DFT results

When the recoil ejection of Hf from the surface of initially bare monoclinic HfO2(-111), then modified (O replaced by S: 0.8 per nm²) (kick along the outward normal to the Hf atom, which has 5 Hf-O and 1 Hf-S bonds to the surface and lies 1.13 Å below the highest atom, 1.31 nm² cell at 0 K) is calculated with HSE06 on r2SCAN geometries (remark: not checked against measurements), the frozen-atom removal energy (to take neutral Hf far away with every atom frozen) is 23.52 eV.
We ran DFT-r2SCAN on the recoil ejection of WH from the surface of initially clean W(110) with 14.2 H atoms added per nm² (kick along the outward normal to the group WH as a whole with ligands that it shared with its neighbours, which has 10 W-W, 2 W-H and 2 H-W bonds to the surface and whose W lies 1.10 Å below the highest atom, 0.85 nm² cell at 0 K) (remark: this method missed its lab check on differences between elements' cohesive energies) and found that its frozen-atom removal energy (to take neutral WH far away with every atom frozen) is 10.48 eV.
When the recoil ejection of ZrCl3 from the surface of monoclinic ZrO2(-111), initially bare, with O replaced by 2 Cl at 5.3 per nm² (kick along the outward normal to the group ZrCl3 as a whole, which has 3 Zr-Cl bonds to the surface and whose Zr lies 1.59 Å below the highest atom, 1.33 nm² cell at 0 K) is calculated with r2SCAN+rVV10 on r2SCAN geometries (remark: not checked against measurements), the frozen-atom removal energy (to take neutral ZrCl3 far away with every atom frozen) is 6.36 eV.
When the recoil ejection of Cu from the surface of initially clean Cu(100) with 1.0 Cl atoms added per nm² (kick along the outward normal to the Cu atom, which has 8 Cu-Cu and 1 Cu-Cl bonds to the surface and lies 1.67 Å below the highest atom, 1.01 nm² cell at 0 K) is calculated with DFT-r2SCAN (remark: this method missed its lab check on differences between elements' cohesive energies), the frozen-atom removal energy (to take neutral Cu far away with every atom frozen) is 4.38 eV.
We ran RPBE on r2SCAN geometries on the recoil ejection of As from the surface of pristine GaAs(110) (kick 50° from the outward normal at a random open azimuth to the As atom, which has 3 As-Ga bonds to the surface and is outermost, 1.35 nm² cell at 0 K) (remark: not checked against measurements) and found that its frozen-atom removal energy (to take neutral As far away with every atom frozen) is 4.94 eV.
When the recoil ejection of F from the surface of initially bare Ge(100), with buckled dimers (p(2×2)), then modified (added HF: 4.7 per nm²) (kick along the outward normal to the F atom, which has 1 F-Ge bond to the surface and is outermost, 1.28 nm² cell at 0 K) is calculated with DFT-r2SCAN (remark: this method missed its lab check on differences between elements' cohesive energies), the frozen-atom removal energy (to take neutral F far away with every atom frozen) is 5.18 eV.
We ran DFT-r2SCAN on the recoil ejection of AlF from the surface of initially clean Al(111) with 4.8 F atoms added per nm² (kick along the outward normal to the group AlF as a whole with ligands that it shared with its neighbours, which has 8 Al-Al and 1 F-Al bonds to the surface and whose Al lies 4.36 Å below the highest atom, 0.83 nm² cell at 0 K) (remark: this method missed its lab check on differences between elements' cohesive energies) and found that its frozen-atom removal energy (to take neutral AlF far away with every atom frozen) is 5.10 eV.
When the recoil ejection of SiF2(NH2)(NH3) from the surface of reconstructed NH2- and NH-terminated amorphous Si3N4 surface with 6.9 HF/nm² added (kick along the outward normal to the group fragment of 1 Si, 2 F, 2 N and 5 H as a whole, which has 1 Si-N bond to the surface and whose Si lies 1.24 Å below the highest atom, 1.16 nm² cell at 0 K) is calculated with r2SCAN+rVV10 on r2SCAN geometries (remark: not checked against measurements; a learned potential made the glass), the frozen-atom removal energy (to take neutral fragment of 1 Si, 2 F, 2 N and 5 H far away with every atom frozen) is 6.12 eV.